crystal & space group & system & method & remark & result \\
\hline
silica (SiO$_{2}$) & P2$_{1}$/c, no. 14 & (100)-oriented surface, O termination above Si & DFT-r2SCAN & - & O surface-atom displacement along the outward normal, referenced to the slab center -0.14 angstrom \\
(001) Ca$_{3}$Zn$_{4}$Si$_{4}$ surface & Immm, no. 71 & Ca termination above Si & DFT-r2SCAN & - & workfunction 2.27 eV \\
beta-MoSi2 & P6222 & - & r2SCAN with HSE06 band edges & - & p-type pinning level above the valence band edge -1.76 eV; n-type Fermi-level limit below the conduction band edge 0.26 eV \\
La$_{3}$YO$_{6}$ & Ia$\bar{3}$, no. 206 & Cl dopant on an O site ($\mathrm{Cl_{O}}$), at the allowed chemical potentials that minimize its formation energy & r2SCAN with HSE06 band edges & further charges may be stable & formation energy at the VBM for charge state +1 -2.39 eV \\
zinc-blende boron phosphide & - & C dopant on a P site ($\mathrm{C_{P}}$), at the allowed chemical potentials that minimize its formation energy & r2SCAN with HSE06 band edges & - & formation energy at the VBM for charge state 0 2.37 eV; formation energy at the VBM for charge state -1 2.47 eV \\
4H-silicon carbide & - & N dopant on a C site complexed with O at an interstitial site ($\mathrm{N_{C}}$–$\mathrm{O_{i}}$) & DFT-HSE06 & - & association energy ($\mathrm{N_{C}}^{•}$ + $\mathrm{O_{i}}^{×}$ → ($\mathrm{N_{C}}$-$\mathrm{O_{i}}$)$^{•}$, > 0 is attractive) 0.38 eV; association energy ($\mathrm{N_{C}}^{•}$ + $\mathrm{O_{i}}$′′ → ($\mathrm{N_{C}}$-$\mathrm{O_{i}}$)′, > 0 is attractive) 1.58 eV \\
romarchite (tin monoxide) & - & (001)-oriented surface, Sn termination above 2 O & r2SCAN+rVV10 & - & surface energy σ 0.26 J m⁻² \\
pyrite-type CdS$_{2}$ & Pa$\bar{3}$, no. 205 & F dopant on a S site ($\mathrm{F_{S}}$), at the allowed chemical potentials that minimize its formation energy & r2SCAN with HSE06 band edges & - & midgap formation energy 0.34 eV \\
ZnBeSi$_{2}$N$_{4}$ & I$\bar{4}$, no. 82 & Be vacancy ($\mathrm{V_{Be}}$) & r2SCAN with HSE06 band edges & further charges may be stable & zero-phonon line energy E$_{ZPL}$ for capture of an electron by the defect with charge -1 2.75 eV; reorganization energy for electron capture by the q = -1 defect 0.67 eV; average vibrational quantum for electron capture by a centre of charge -1 92 meV; lower limit on the Huang–Rhys factor for electron capture by a center of charge -1 7.3; classical NMP barrier (e⁻ capture, initial charge state -1) 1.62 eV; emission peak energy for radiative electron capture in charge state -1 2.08 eV \\
Y$_{3}$Cu$_{4}$Ge$_{4}$ & Immm, no. 71 & dilute B dopant on a Ge site ($\mathrm{B_{Ge}}$) & DFT-r2SCAN & with a chemical potential of -0.69 eV for the replaced atom & ΔH$_{sol}$ (elemental solute reference) 0.88 eV \\
Hg$_{3}$ZnS$_{4}$ & P$\bar{4}$3m, no. 215 & S vacancy ($\mathrm{V_{S}}$), at the allowed chemical potentials that minimize its formation energy & r2SCAN+rVV10 with HSE06 band edges & - & formation energy at the VBM for charge state +2 -0.31 eV; formation energy at the VBM for charge state 0 1.03 eV; formation energy at the VBM for charge state -1 2.79 eV; formation energy at the VBM for charge state -2 4.08 eV \\
orthorhombic germanium selenide & - & Li dopant on a Ge site ($\mathrm{Li_{Ge}}$) & DFT-HSE06 & - & acceptor ionization energy (-/0) 0.04 eV; (-/0) acceptor level below the conduction band 1.31 eV \\
alpha-bismuth selenide & - & Br dopant on a Se site ($\mathrm{Br_{Se}}$), multiplicity 6, Wyckoff letter c, fractional position 0, 0, 0.21 & r2SCAN+rVV10 with HSE06 band edges & further charges may be stable & (0/+) donor level above the valence band 0.82 eV; donor ionization energy (0/+) 0.00 eV \\
BaSc$_{2}$Si$_{3}$O$_{10}$ & P2$_{1}$/m, no. 11 & neutral O vacancy ($\mathrm{V_{O}}$), Wyckoff position 4f at (0.46, 0.14, 0.17), in the O-rich limit & DFT-r2SCAN & - & defect formation energy without geometry optimisation 6.59 eV; total moment difference (final − initial) 0.0 Bohr magnetons \\
KCu4As2 & R-3m & (10-11) surface, ending in half a plane of K over Cu & DFT-r2SCAN & - & surface energy σ 0.84 J m⁻² \\
sodium yttrium bromide (Na$_{3}$YBr$_{6}$) & P2$_{1}$/c, no. 14 & (010)-oriented surface, a half-occupied layer of Br termination above a half-occupied layer of Br, Na, Br, NaY, Br, Na, 2 Br, 2 Br and Na, from the bulk band edges & r2SCAN+rVV10 & - & ionization energy 7.38 eV \\
molybdenum phosphide (MoP) & P$\bar{6}$m2, no. 187 & (0001)-oriented surface, a half-occupied layer of P termination above Mo & DFT-r2SCAN & - & direction-averaged surface stress (tensile positive) 4.0 N/m \\
(0001) Gd$_{2}$(C$_{3}$H$_{2}$O$_{6}$)$_{3}$·6H$_{2}$O surface & R32, no. 155 & 3 H termination above 3 H and 3 O, from the bulk band edges & DFT-HSE06 & - & EA 1.57 eV \\
Cd$_{4}$Te$_{3}$Se & R3m, no. 160 & Te self-interstitial ($\mathrm{Te_{i}}$), at the allowed chemical potentials that minimize its formation energy & r2SCAN+rVV10 with HSE06 band edges & - & formation energy at the VBM for charge state +2 1.37 eV; formation energy at the VBM for charge state 0 1.45 eV; formation energy at the VBM for charge state -1 3.38 eV \\
quartz-type gallium phosphate & - & H at an interstitial site ($\mathrm{H_{i}}$) & DFT-HSE06 & - & (-/+) transition level above the valence band 4.59 eV; (-/+) transition level below the conduction band 2.10 eV \\
SrFe$_{2}$OSe$_{2}$ & Pmmn, no. 59 & - & DFT-r2SCAN & - & E$_{hull}$ 29 meV/atom; atomisation energy per atom 4.55 eV per atom; theoretical density 4.98 g cm⁻³ \\
Lu$_{0.208}$Y$_{1.792}$O$_{3}$ & Ia$\bar{3}$, no. 206 & random alloy & DFT-r2SCAN & - & enthalpy of mixing 1.1 meV/atom; interaction parameter of mixing Ω$_{mix}$ 0.030 eV per shared site; theoretical density 5.46 g cm⁻³; relative volume deviation from Vegard's law 0.0 % \\
LaMg$_{2}$NbN$_{4}$ & Pmn2$_{1}$, no. 31 & N vacancy ($\mathrm{V_{N}}$), Wyckoff 4b, (x, y, z) = (0.22, 0.66, 0.61) & r2SCAN with HSE06 band edges & further charges may be stable & zero-phonon line energy E$_{ZPL}$ for capture of an electron by the defect with charge +2 2.46 eV; reorganization energy for electron capture by the q = +2 defect 0.50 eV; average vibrational quantum for electron capture by a centre of charge +2 50 meV; lower limit on the Huang–Rhys factor for electron capture by a center of charge +2 10.0; classical NMP barrier (e⁻ capture, initial charge state +2) 1.94 eV; emission peak energy for radiative electron capture in charge state +2 1.96 eV \\
Zn$_{2}$SeS & P$\bar{4}$m2, no. 115 & Zn vacancy ($\mathrm{V_{Zn}}$) & r2SCAN with HSE06 band edges & - & zero-phonon line energy E$_{ZPL}$ for capture of an electron by the defect with charge -1 1.48 eV; reorganization energy for electron capture by the q = -1 defect 0.34 eV; average vibrational quantum for electron capture by a centre of charge -1 22 meV; lower limit on the Huang–Rhys factor for electron capture by a center of charge -1 15.2; classical NMP barrier (e⁻ capture, initial charge state -1) 0.98 eV; emission peak energy for radiative electron capture in charge state -1 1.15 eV \\